{"compound": "Tl₂Li₂SiO₄", "space_group": "C2, no. 5", "method": "r²SCAN", "density ρ [g/cm^3]": 6.12, "E_coh [eV per atom]": 4.55}
{"compound": "ScLaSrO₄", "space_group": "Cmc2₁, no. 36", "method": "r²SCAN", "density ρ [g/cm^3]": 5.40, "E_coh [eV per atom]": 6.57}
{"compound": "In₂Na₄K", "space_group": "C2/m, no. 12", "method": "r²SCAN", "density ρ [g/cm^3]": 2.75, "decomposition energy ΔEd (compound minus competing phases) [meV per atom]": 58, "E_coh [eV per atom]": 1.52, "electronic density of states at the Fermi level N(EF) [per eV per atom]": 0.31}
{"compound": "GaSr₃GeN₂", "space_group": "P2₁/m, no. 11", "method": "r²SCAN+rVV10", "density ρ [g/cm^3]": 4.55, "decomposition energy ΔEd (compound minus competing phases) [meV per atom]": 66, "E_coh [eV per atom]": 3.99, "electronic density of states at the Fermi level N(EF) [per eV per atom]": 0.23}